DFT results

With optB88-vdW, we obtain for PdCo (space group R3̄m) (same cell size and shape as CoCu) a magnetization M of 1.01 μB/atom. As measured, unstrained PdCo (Fm-3m) has a saturation moment per atom of 1.16 μB (extrapolated to 0 K and infinite field, magnetic induction).

With LAK, we obtain for CoMgO₃ (space group Pm3̄m) (remark: doubtful) a magnetization M of 0.50 μB/atom.

With WC, we obtain for Mn3Cu3HgAl5 (space group P4mm) a magnetization M of 0.54 μB/atom.

Calculations on Ni₂CoMnB₄ (space group Pm) with DFT-PBE yield a magnetization M of 0.09 μB/atom.

With DFT-PBEsol, we obtain for VSn4S9Se (space group P3m1) (-1.2% biaxial strain in the (0001) plane) a magnetization M of 0.07 μB/atom.

Calculations on VTiO₄ (space group Cmmm) (uniaxial strain ε = +3% along [001]) with optB88-vdW yield a magnetization M of 0.17 μB/atom.

With rVV10, we obtain for FeNbS2Se2 (space group P-6m2) a magnetization M of 0.27 μB/atom.

Calculations on Ti₂TaHfO₈ (space group Pmmm) with vdW-DF-cx yield a magnetization M of 0.03 μB/atom.

With PBE+U, we obtain for Y2Mn3Sb3O14 (space group C2/m) a magnetization M of 0.18 μB/atom.

With DFT-PBE, we obtain for RuZrSr₂O₆ (space group P4/mbm) a magnetization M of 0.20 μB/atom.

With PBE+U, we obtain for Fe₂V₃LiO₈ (space group R3m) a magnetization M of 0.43 μB/atom.

With DFT (LDA), we obtain for chromium disulfide (CrS₂) (space group I4̄2d) (remark: doubtful: the cells may be in different spin or electronic states, so their differences needn't come from the stated change) a magnetization M of 0.64 μB/atom.

Calculations on Mn₂Mg₂OF₆ (space group Fd3̄m) with DFT-r2SCAN yield a magnetization M of 0.00 μB/atom.

Calculations on CoMoSi (space group F4̄3m) with revPBE yield a magnetization M of 0.23 μB/atom.

Calculations on Ni₄PdCoFe₂ (space group C2/m) (uniaxial strain ε = +0.75% along [010]) with DFT-PBE yield a magnetization M of 1.29 μB/atom.

With DFT-PBE, we obtain for HgMnTe2 (space group P-4m2) (+0.75% biaxial strain in the (001) plane) a magnetization M of 0.00 μB/atom.

Calculations on bcc iron with DFT-r2SCAN yield a magnetization M of 2.61 μB/atom. Experimentally, it has a saturation moment per atom of 2.217 μB.

With DFT-PBEsol, we obtain for LuCrO3 (space group Pnma) (at 9 GPa) (remark: not the ground state) a magnetization M of 0.60 μB/atom.

Calculations on Al₃HfCo₄ (space group Im3̄m) with DFT-r2SCAN yield a magnetization M of 0.13 μB/atom.

Calculations on CuAg₂Co (space group R3m) with DFT-PBE yield a magnetization M of 0.42 μB/atom.

With revPBE, we obtain for NiCo₂Ru₃ (space group P3̄m1) (same cell size and shape as Fe₃Co₂Ni) a magnetization M of 0.48 μB/atom.

With DFT-PBEsol, we obtain for CuCoFe (space group P3m1) (same cell size and shape as FeCoPt) (remark: doubtful) a magnetization M of 1.39 μB/atom.

With DFT-PBE, we obtain for MnPtSb (space group F4̄3m) a magnetization M of 1.34 μB/atom. Experiment gives it a saturation moment per atom of 1.38 μB (C1b).

Calculations on Ti₂FeNaF₁₁ (space group C2/m) with DFT-r2SCAN yield a magnetization M of 0.27 μB/atom.